DFT results

Ba2IrCuS4O2 [C2/m, monoclinic]
functional: MACE-MPA-0 (machine-learned potential)
remark: doubtful: the cell and its end members may not have kept one structure
mixing energy relative to Ba2IrCuO6 and Ba2IrCuS6 in the I4/m structure: -11.86 meV/atom